crystal, symmetry, system, theory, result
rhombohedral Ga2 Hf3 W3, "R32, #155", "(0001) biaxial strain, ε∥ = +1.5%, ε⊥ = 0", PET-OMat-S (machine-learned potential), "E_strained − E_unstrained 8.337 meV atom⁻¹; average in-plane normal stress (+ tensile, − compressive) 4.876 GPa"
monoclinic Al3 Ga1 N6 Sc2, "Cm, #8", "biaxial ε∥ = -1%, (100) plane", DFT (PBE), first-shell Al bond distance (max.) 2.171 Å; strain perpendicular to the (100) plane 0.417 %